Formula & Space group & System & Functional & Remark & Result \\
\hline
HgCd3Se4 & Pmn21 & In on Cd's site, site 4b at 0.25 0.67 0.0 & HSE06 & - & (+/0) charge transition level above the VBM 1.14 eV; (+/0) charge transition level below the CBM 0.00 eV \\
Ag2BeGeS4 & I-4, #82 & substitutional N on the S site (NS) & r²SCAN with HSE06 band edges & - & (0/-) charge transition level above the VBM 0.74 eV; (0/-) charge transition level below the CBM 1.91 eV \\
CdIn2GeAs4 & I-42m, #121 & Ge-on-In antisite defect (GeIn) & r²SCAN+rVV10 with HSE06 band edges & - & (+/0) charge transition level above the VBM 0.46 eV; (+/0) charge transition level below the CBM 0.00 eV \\
MgHgCd2Se4 & I-42m, #121 & substitutional Ho on the Hg site (HoHg) & HSE06 & 4f levels left out & (+/0) charge transition level above the VBM 1.59 eV; (+/0) charge transition level below the CBM 0.01 eV \\
MgGa2SnAs4 & I-42m, #121 & Mg vacancy (VMg) & DD-RSH-CAM & - & (-/2-) charge transition level above the VBM 0.60 eV; (-/2-) charge transition level below the CBM 0.71 eV \\
pyrite-type CdS2 & - & substitutional Cl on the S site (ClS) & HSE06 & further charges may be stable & (+/0) charge transition level above the VBM 0.22 eV; (+/0) charge transition level below the CBM 1.98 eV; (0/-) charge transition level above the VBM 0.43 eV; (0/-) charge transition level below the CBM 1.77 eV \\
cubic scandium oxide & - & substitutional S on the O site (SO) & HSE06 & further charges may be stable & (4+/2+) charge transition level above the VBM 1.61 eV; (4+/2+) charge transition level below the CBM 4.10 eV; (2+/0) charge transition level above the VBM 2.03 eV; (2+/0) charge transition level below the CBM 3.69 eV \\
4H-SiC & P63mc & O on C's site, site 2b at 1/3 2/3 0.44 & HSE06 & further charges may be stable & (2+/+) charge transition level above the VBM 2.12 eV; (2+/+) charge transition level below the CBM 1.03 eV; (+/0) charge transition level above the VBM 2.52 eV; (+/0) charge transition level below the CBM 0.62 eV \\
m-zirconia & - & La–Nb complex (LaZr–NbZr) & HSE06 & - & (+/0) charge transition level above the VBM 0.64 eV; (+/0) charge transition level below the CBM 4.57 eV; (0/-) charge transition level above the VBM 4.00 eV; (0/-) charge transition level below the CBM 1.21 eV; (-/2-) charge transition level above the VBM 4.61 eV; (-/2-) charge transition level below the CBM 0.59 eV \\
CaAl2Si2-type BaCd2As2 & - & substitutional In on the Cd site (InCd) & DD-RSH-CAM & - & (+/0) charge transition level above the VBM 1.04 eV; (+/0) charge transition level below the CBM 0.00 eV \\
Ba4SrSn5O15 & R-3m & O vacancy, site 9e at 0.5 0 0 & DD-RSH-CAM & further charges may be stable; The perfect crystal gains by a distortion that a defect or a carrier set off in another calculation, so it is probably unstable at 0 K, and these numbers are for the undistorted form & (2+/+) charge transition level above the VBM 3.41 eV; (2+/+) charge transition level below the CBM 0.46 eV; (+/0) charge transition level above the VBM 3.52 eV; (+/0) charge transition level below the CBM 0.35 eV \\
KSi2P3 & C2/c, #15 & H interstitial (H_{i}) & r²SCAN with HSE06 band edges & - & (+/0) charge transition level above the VBM 1.64 eV; (+/0) charge transition level below the CBM 0.04 eV \\
indium gallium zinc oxide & R3m, #160 & substitutional W on the Ga site (WGa) & r²SCAN with HSE06 band edges & further charges may be stable & (3+/2+) charge transition level above the VBM 2.15 eV; (3+/2+) charge transition level below the CBM 0.86 eV \\
Cd4Te3S & Pmm2, #25 & Cd vacancy (VCd), Wyck. 1b, frac. coords. 0 0.5 0.06 & HSE06 & further charges may be stable & (2+/0) charge transition level above the VBM 0.06 eV; (2+/0) charge transition level below the CBM 1.29 eV; (0/2-) charge transition level above the VBM 0.57 eV; (0/2-) charge transition level below the CBM 0.78 eV \\
HZO & Pc, #7 & Al–Ta complex (AlHf–TaHf), compositionally ordered alloy & r²SCAN & some electrons of Al_Hf–Ta_Hf(-4) may be the host's own; Al_Hf–Ta_Hf(-4) may not be converged & (2-/4-) charge transition level above the VBM 4.42 eV \\
hexagonal La2O3 & P-3m1 & Y on La's site next to interstitial O & HSE06 & - & (2+/0) charge transition level above the VBM 1.10 eV; (2+/0) charge transition level below the CBM 4.21 eV; (0/2-) charge transition level above the VBM 2.30 eV; (0/2-) charge transition level below the CBM 3.01 eV \\